Computed values

Calculations on the etch step (*N)2(*NH)Si(OH) + H2O(g) + NH3(g) → (*N)2Si(OH)2···*NH2 + NH3(g) (H2O adding across the Si-N back bond (to *NH), with NH3 as the proton's relay) on β-Si3N4(0001) surface with 6.0 NH2 groups and 6.0 NH groups per nm² (computational cell spanning 1.50 nm² in the surface plane) with HSE06-D3(BJ)//r2SCAN+rVV10 with a ωB97M-V cluster correction (remark: not checked against measurements) yield a ΔE_ads of the co-adsorbed reactant pair (negative if favorable) of -0.87 eV, an overall reaction energy (isolated reactants to isolated products) of 1.25 eV and a reaction energy before product desorption (relative to isolated reactants) of 0.81 eV.
With RPBE//r2SCAN+rVV10, we obtain for the etch step (*O)SiF3 + HF(g) + H2O(g) → *OH + H2O(g) + SiF4(g) (HF breaking the last Si-O back bond, with H2O as the proton's relay) on α-cristobalite SiO2(101) with 4.9 single silanols per nm² (1.63 nm² cell) (remark: not checked against measurements) a ΔE_ads of the co-adsorbed reactant pair (negative if favorable) of -0.74 eV, an overall reaction energy (isolated reactants to isolated products) of -0.26 eV, a reaction energy before product desorption (relative to isolated reactants) of -0.59 eV and an energy cost of releasing both volatile products from the surface into the gas phase of 0.33 eV.
Calculations on the etch step (*Si)2(*SiH)Si(NH2) + H2O(g) + H2O(g) → (*Si)2Si(NH2)(OH) + *SiH2 + H2O(g) (H2O breaking the Si-Si dimer bond, with a second H2O as the proton's relay) on NH2/H-terminated Si(100)-(2×1) (one of each per dimer, all NH2 on one side of the row) (computational cell spanning 1.18 nm² in the surface plane) with r2SCAN+rVV10 (remark: not checked against measurements) yield a ΔE_ads of the co-adsorbed reactant pair (negative if favorable) of -1.16 eV, an overall reaction energy (isolated reactants to isolated products) of -1.05 eV, a reaction energy before product desorption (relative to isolated reactants) of -1.54 eV and a desorption energy of the gas-phase product of 0.49 eV.
With RPBE//r2SCAN+rVV10, we obtain for the etch step (*Ge)2(*GeH)Si(OH) + HF(g) + HF(g) → (*Ge)2SiF(OH) + *GeH2 + HF(g) (HF breaking the Si-Ge dimer bond, with a second HF as the proton's relay) on (100) surface of Si0.5Ge0.5 whose dimers each carry OH on silicon and H on germanium, on alternate sides of the row (attack on the 2.46 Å bond of the Si with pre-reaction bonds to O (1.66 Å) and Ge (2.39, 2.39, 2.46 Å), in a cell of 1.22 nm²) (remark: not checked against measurements; one random arrangement of the alloy) a ΔE_ads of the co-adsorbed reactant pair (negative if favorable) of -0.65 eV, an overall reaction energy (isolated reactants to isolated products) of -0.76 eV, a ΔE on going from isolated reactants to isolated products at the preferred site among those tested of -0.85 eV, a reaction energy before product desorption (relative to isolated reactants) of -0.96 eV and a desorption energy of the gas-phase product of 0.20 eV.
Calculations on the etch step *GaCl2 + *N + HF(g) + H2O(g) → *GaCl2-F + *N-H + H2O(g), where F is shared with Ga (HF splitting its H-F bond over GaCl2 and N, with H2O as the proton's relay) on Cl-covered GaN(0001) having three Cl atoms for each four uppermost Ga (simulation cell with a 1.05 nm² cross-section parallel to the surface) with HSE06-D3(BJ)//r2SCAN+rVV10 (remark: not checked against measurements; other bonds change too; the polar slab has an unscreened field) yield a pre-reaction coadsorption energy of both molecules, negative when bound of -1.51 eV.
With RPBE//r2SCAN+rVV10, we obtain for the etch step *Zn + *OH + HF(g) + H2O(g) → *Zn-F + H2O(g) + H2O(g) (HF turning OH into H2O, with H2O as the proton's relay) on hydroxylated wurtzite ZnO(10-10), with 3.0 terminal OH, 3.0 bridging OH and 3.0 H2O per nm² (computational cell spanning 1.34 nm² in the surface plane) (remark: not checked against measurements) a ΔE_ads of the co-adsorbed reactant pair (negative if favorable) of -0.66 eV, an overall reaction energy (isolated reactants to isolated products) of -0.39 eV, a reaction energy before product desorption (relative to isolated reactants) of -0.50 eV and an energy cost of releasing both volatile products from the surface into the gas phase of 0.11 eV.
With RPBE//r2SCAN+rVV10, we obtain for the etch step (*N)(*O)2Si(NH2) + HF(g) + NH3(g) → (*N)(*O)SiF(NH2) + *OH + NH3(g) (HF breaking the Si-O back bond, with NH3 as the proton's relay) on amorphous Si2N2O terminated with 1.7 NH2, 3.4 OH and 3.4 NH groups per nm² (reacting Si: initial d(Si-O) = 1.63, 1.64 Å, d(Si-N) = 1.71, 1.72 Å, 1.63 Å bond broken, 1.18 nm² supercell) (remark: not checked against measurements; a proton is already shared or passed in the adsorbed state; one patch of a glass that a learned potential made; one site of one small amorphous model; other bonds change too; the surface is metastable, as it has a lower form) a ΔE_ads of the co-adsorbed reactant pair (negative if favorable) of -0.77 eV.
Calculations on the etch step (*Ge)2(*GeH)GeF + HF(g) + NH3(g) → (*Ge)2GeF2 + *GeH2 + NH3(g) (HF breaking the Ge-Ge dimer bond, with NH3 as the proton's relay) on dimerized Ge(100)-(2×1) with one terminal Ge-H bond per dimer atom (computational cell spanning 1.28 nm² in the surface plane) with r2SCAN+rVV10 (remark: not checked against measurements) yield a ΔE_ads of the co-adsorbed reactant pair (negative if favorable) of -1.26 eV.